Calculated properties

[Ag(NH₃)₂]⁺ in aqueous solution, S = 0 state in a linear coordination environment by B3LYP-D4/C-PCM with no outer waters => r(Ag–NH₃) 2.134 Å